Σ25(534) STGB (rotation axis [11-2]) in face-centered cubic Al
functional: DFT (PBEsol)
remark: the same calculation in r2SCAN missed its lab check
grain boundary energy: 0.525 J/m²

Au/Mo(110) surface alloy with 0.25 ML Au in the top layer
functional: r²SCAN+rVV10
remark: the added element's arrangement is assumed
work function: 4.82 eV

Ca3Zr2O7 (Ruddlesden-Popper), (001) film at -2% biaxial strain, space group Cmc21, the ideal Ruddlesden-Popper cell's axes a ≤ b
functional: r²SCAN+rVV10
remark: this method missed its lab check; r2SCAN+rVV10 missed a lab check of how strain shifts anatase's soft mode
soft-mode frequency along a: 99 cm-1
soft-mode frequency along b: 99 cm-1
soft-mode frequency along c: 87 cm-1
soft-mode share of the ionic permittivity along a: 0.17
soft-mode share of the ionic permittivity along b: 0.17
soft-mode share of the ionic permittivity along c: 0.37

the gas-phase dissociative ionization e⁻ + SeO3 → SeO2⁺ + O + 2 e⁻
functional: CCSD(T)//ωB97X-D3(BJ)
remark: not checked against measurements
thermochemical threshold energy at 0 K: 13.79 eV

substitutional Ge atom in the top layer of Rh(111)
functional: r²SCAN+rVV10 on rescaled rev-vdW-DF2 geometries
remark: the same calculation in rev-vdW-DF2 missed its lab check on pure metals; the slab may have a lower magnetic state
substitution energy (Ge taken from solid Ge, Rh returned to solid Rh): -1.72 eV
segregation energy (from the like site 4.3 Å deep, negative if this site is favored): -1.06 eV

adsorbed magnesium cluster of 5 atoms on clean α-Al2O3(0001), lowest-energy structure found, unreacted with the surface
functional: rev-vdW-DF2
remark: the same calculation in r2SCAN+rVV10 missed its lab check
binding energy per atom against isolated adatoms (positive if bound): 0.29 eV
energy to detach one atom as an isolated adatom: 0.67 eV
energy per atom relative to the bulk metal: -0.16 eV
binding energy per atom against free atoms (positive if bound): 1.53 eV
energy to split into adsorbed clusters of 3 and 2 atoms: 0.74 eV

H-terminated Si(001)-(2×1) except at the reaction site, reaction Ge2H6(g) → GeH3* + GeH3* (dissociative adsorption) at the two atoms of one dimer (bare Ge and bare Ge), A = 2.36 nm² per surface cell
functional: rev-vdW-DF2//r²SCAN+rVV10
remark: not checked against measurements
adsorption energy before reaction (negative if bound): -0.47 eV
reaction energy (from the separated reactants to the product): -1.95 eV

WCl5/Si(100)-p(2×2), clean surface with buckled dimers, associative (non-dissociative) adsorption at 0.85 nm⁻²
functional: RPBE-D3//r²SCAN+rVV10
remark: the same calculation in r2SCAN+rVV10 missed its lab check; at best metastable, as a reacted form is lower in r2SCAN+rVV10
adsorption energy (negative if bound): -2.38 eV

bixbyite In2O3 (Ia-3), C-for-O substitution neighboring a F-for-O substitution (CO–FO), charge +1, atom: F with 4 In at 2.17 to 2.57 Å and 3 O at 2.73 to 2.80 Å, part of the defect
functional: HSE06 ΔSCF on r²SCAN geometries
remark: such values missed their lab check, which had only other elements
core-level F 1s binding-energy shift (relative to F on O's site at charge +1): -0.61 eV

beta-Si3N4 (P63/m), B-for-Si substitution neighboring an interstitial H atom (B_Si–H_i), total magnetization (μB): 1 for q = -1, 0 for q = -2, metastable minimum for q = -1
functional: r2SCAN meta-GGA
remark: it has rearranged away from the named sites; one charge is never the lowest (negative U); the pair isn't bound at some charges
mass-weighted displacement ΔQ between the charge states (-1/-2): 0.97 amu^½ Å
largest displacement of an atom between the charge states (-1/-2): 0.10 Å

free-standing Hf0.5Zr0.5O2 slab (parent phase: polar orthorhombic Pca21, orientation: (001), cation layers: 6), [001] polar axis, Hf and Zr on alternating atomic planes, adsorption of 3 H2O per face plus transfer of 1 H⁺ from the positive to the negative face in each 26 Å² cell
functional: LDA on r²SCAN+rVV10 geometries
remark: not checked against measurements
surface energy (mean of both faces, relative to the crystal and free H2O at 0 K): -1.13 J/m²
energy relative to the bulk monoclinic (P21/c) phase and free H2O at 0 K: -266.5 meV per cation
energy of the crystal that it was cut from relative to the bulk monoclinic (P21/c) phase: 43.9 meV per cation

hydrogen incorporated interstitially at the coincidence phase boundary between (111)-oriented Al3Sc and N-terminated, (111)-oriented TiN, areal solute density 1/0.87 nm⁻², commensurate 1:4 surface cells, θ = 0°, ε(TiN) = -3.4%, -3.4%
functional: DFT (PBEsol)
remark: the same calculation in r2SCAN missed its lab check; an idealized interface, with no sites tried inside the TiN; the conductor would break within itself first
Rice-Wang change in the work of separation per solute atom (negative if embrittling) (solute on the Al3Sc fracture surface): -0.36 eV

dissociative electron attachment to gas-phase TiCl3(NH3) yielding Cl⁻ and TiCl2(NH3)
functional: PBE0-D3(BJ)//ωB97X-D3(BJ)
remark: not checked against measurements
thermochemical threshold energy at 0 K: 0.92 eV

gaseous RhHCl2, name: dichlorohydridorhodium
functional: B2GP-PLYP-D3(BJ)//ωB97X-D3(BJ)
remark: a ground state's spin is unsure
electronic energy of the singlet relative to the triplet: -0.03 eV

sinoite (Si2ON2), interstitial Cl atom (Cl_i)
functional: r²SCAN with HSE06 band edges
remark: a lower state may be missing; the host's gap may be too narrow
transition level above valence band (+1/0): 1.38 eV
transition level below conduction band (+1/0): 5.23 eV
transition level above valence band (0/-1): 2.02 eV
transition level below conduction band (0/-1): 4.60 eV

Ag (Fm-3m), ISF lying in the (111) plane, in-plane biaxial strain of −2% (negative = compressive)
functional: PBEsol on r²SCAN geometries
remark: not checked against measurements
fault energy: 19.6 mJ/m²